Computed values

With HISS, we obtain for a Si dangling bond (backed by two O and one Si) with As in place of the Si near the interface of SiO2 on Si(001) (model 2) (0.9 Å into the amorphous SiO2 from interface 1) (remark: one site in one model; shallow levels aren't counted) a stable charge across the gap of Si of 0.00 e.
With TASK, we obtain for Si on Hf's site near the interface of HfO2/SiO2 on Si(001) (4.5 Å into the amorphous HfO2 from interface 3, the second interface of SiO2 with HfO2, at a site bonded to 7 O) (remark: one site in one model; shallow levels aren't counted; includes a wider rearrangement of the stack) a stable charge across the gap of Si of 0.00 e.